Simulation summary

r2SCAN+rVV10 predicts that SrLaAgSe3 (P21/m) has a hole mass (along b) of 0.29 m_e, a hole mass (along a) of 1.6 m_e and a hole mass (normal to the ab plane) of 4.7 m_e.

r2SCAN+U+rVV10 gives Ti3BrCl7 (P1) a hole mass (at 2° from b) of 8.7 m_e.